DFT results

compound  space group  case  functional  remark  result
rutile (O₂Ti)  -  mercury incorporated on the titanium sublattice, charge -1, spin 1/2, about Ci symmetry, nucleus: O with 2 Ti at 1.83 to 1.86 Å and 1 Hg at 2.31 Å, 2.31 Å from the atom with the most spin, mean of 2 alike  DFT-HSE06  this charge is never the stable one  ¹⁷O isotropic hyperfine coupling constant 0.06 MHz; anisotropic part b of the ¹⁷O hyperfine interaction (A∥ = a_iso + 2b) -4.43 MHz; ¹⁷O quadrupolar coupling constant CQ -1.86 MHz; EFG asymmetry (Vxx − Vyy)/Vzz 0.85; ∫(ρ↑ − ρ↓) dV over the atom's Voronoi cell 0.023 electrons; site-projected net spin of p character (PAW sphere) 0.022 electrons
wurtzite OZn  P6₃mc, No. 186  defect pair of sulfur incorporated on the oxygen sublattice and a vacancy on the zinc sublattice, charge -1, spin 1/2, about Cs symmetry, nucleus: O with 4 Zn at 1.96 to 1.99 Å, 3.59 Å from the atom with the most spin, mean of 2 alike  r2SCAN on HSE06 geometries  this charge is never the stable one; in a test radical the isotropic part was over 25% off the all-electron value  ¹⁷O isotropic hyperfine coupling constant -4.69 MHz; anisotropic part b of the ¹⁷O hyperfine interaction (A∥ = a_iso + 2b) -4.28 MHz
low quartz (O₂Si)  -  defect pair of aluminum incorporated on the silicon sublattice and sulfur incorporated on the oxygen sublattice, charge 0, spin 1/2, about C1 symmetry, nucleus: O with 1 Si at 1.59 Å and 1 Al at 1.69 Å, 3.01 Å from the atom with the most spin  DD-PBE0 on HSE06 geometries  -  ¹⁷O isotropic hyperfine coupling constant -1.42 MHz; anisotropic part b of the ¹⁷O hyperfine interaction (A∥ = a_iso + 2b) -2.48 MHz; ¹⁷O quadrupolar coupling constant CQ -3.97 MHz; ∫(ρ↑ − ρ↓) dV over the atom's Voronoi cell 0.013 electrons
monoclinic ZrO2  P21/c  Ta on Zr's site next to interstitial H, charge -1, spin 1/2, about C1 symmetry, nucleus: O with 3 Zr at 2.14 to 2.23 Å and 1 Ta at 2.23 Å, 2.23 Å from the atom with the most spin  DD-PBE0 on HSE06 geometries  -  ¹⁷O isotropic hyperfine coupling constant 0.12 MHz; anisotropic part b of the ¹⁷O hyperfine interaction (A∥ = a_iso + 2b) -3.31 MHz; ¹⁷O quadrupolar coupling constant CQ -1.26 MHz; ∫(ρ↑ − ρ↓) dV over the atom's Voronoi cell 0.033 electrons